First-principles data

Q: What does ωB97X-D3(BJ) give for the metathesis reaction Ti(CH3)Cl3 + SiH(CH3)3 → TiH(CH3)Cl2 + SiCl(CH3)3 in the gas phase?
A: The length of the newly formed Ti–H bond in the first product is 1.68 angstrom, the Mayer bond index for the Ti-H bond formed in the first product is 0.97, the Hirshfeld charge of Ti in the first product is 0.47 e, the Si-Cl distance (new bond, second product) is 2.08 angstrom, the Mayer bond order of the second product's new silicon–chlorine bond is 1.09 and the charge on the silicon centre in the second product by Hirshfeld partitioning is 0.39 e.

Q: What does ωB97X-D3(BJ) give for the metathesis reaction TiHF3 + SiH4 → TiH2F2 + SiH3F in the gas phase?
A: The length of the newly formed Ti–H bond in the first product is 1.68 angstrom, the Mayer bond index for the Ti-H bond formed in the first product is 0.97, the Hirshfeld charge of Ti in the first product is 0.68 e, the Si-F distance (new bond, second product) is 1.61 angstrom, the Mayer bond order of the second product's new silicon–fluorine bond is 1.06 and the charge on the silicon centre in the second product by Hirshfeld partitioning is 0.43 e.